Calculated properties

When dissolved Ti in HfN (Fm-3m) (rich limits set by the pure elements or spontaneous vacancies, ignoring other compounds) is calculated with PBEsol on r2SCAN geometries (remark: the same calculation in r2SCAN missed its lab check), the equilibrium activation energy of diffusion by Hf vacancies, from its most stable site (Hf-rich) is 6.20 eV and the equilibrium activation energy of diffusion by Hf vacancies, from its most stable site (N-rich) is 4.30 eV.